[r2SCAN+rVV10 shifted to the HSE06 gap] orthorhombic AuKRbSb (space group Ama2): refractive index n_a at 589 nm = 3.69, refractive index along the b axis at 589 nm = 3.93, c-axis refractive index at 589 nm = 2.77
[DFT (r2SCAN)] orthorhombic Au5La2Ge3 (space group Ibam): number of 4s electrons per germanium atom in filled states = 1.5, E_F-referenced center of mass of the occupied Ge 4s partial DOS = -8.84 eV, number of 4p electrons per germanium atom in filled states = 3.1, E_F-referenced center of mass of the occupied Ge 4p partial DOS = -3.41 eV
[DFT (r2SCAN)] orthorhombic PuU2N3 (space group Immm): average volume per atom = 15 Å3/atom
[r2SCAN+rVV10 shifted to the HSE06 gap] orthorhombic MgSrBaAs2 (space group Cmc2_1): refractive index n_a at 589 nm = 3.29, refractive index along the b axis at 589 nm = 3.37, c-axis refractive index at 589 nm = 3.33
[hybrid DFT (HSE06)] α-ScO(OH) (space group Pnma): computed electronic band gap = 6.5 eV
[r2SCAN+rVV10] monoclinic AuPd2Fr2As2 (space group C2/m): enthalpy of formation = -0.5 eV/atom
[r2SCAN + spin-orbit coupling] Na2Tl3I3Br2 (space group I4/mmm): VB spin splitting = 0.00 meV, linear-in-k valence-band spin-splitting parameter = 0.00 eV Å, CB spin splitting = 0.00 meV, conduction-band spin-splitting constant α = 0.00 eV Å
[hybrid DFT (HSE06)] monoclinic WTl2RbF6 (space group C2/m): computed min. direct gap = 1.50 eV
[DFT (r2SCAN)] monoclinic RhHfP (space group P2_1/m): mean Bader atomic volume of hafnium = 12.6 Å3, mean Bader atomic volume of rhodium = 16.2 Å3, mean Bader atomic volume of phosphorus = 16.1 Å3
[r2SCAN+U+rVV10] monoclinic VTl2NaCl6 (space group C2/m): modulus of the V atomic spin moment with SO coupling = 1.74 Bohr magnetons
[r2SCAN+U] Cu6MgOF11 (space group P1): energy above the hull (EAH) = 107 meV per atom, crystal density = 4.51 g/cm³
[DFT (r2SCAN)] trigonal AuPtRhBa6 (space group P-31c): resistivity–mean free path product along the worst axis = 51.2 ×10⁻¹⁶ Ω m²
[DFT (r2SCAN)] monoclinic GaScLa2 (space group P2_1/m): nearest-neighbour Sc–Ga distance = 2.91 Å, nearest-neighbour La–Ga distance = 3.13 Å
[DFT (r2SCAN)] tetragonal In2ZrSb (space group P4mm): interband imaginary permittivity ε″ at 3 eV = 18, interband imaginary permittivity ε″ at 5 eV = 7.2
[hybrid DFT (HSE06)] orthorhombic TaTiLa2N5 (space group Cmc2_1): computed electronic band gap = 1.0 eV
[DFT (r2SCAN)] monoclinic Ni3La2Si2 (space group P2_1/c): nearest-neighbour Ni–Si distance = 2.29 Å, nearest-neighbour La–Ni distance = 2.83 Å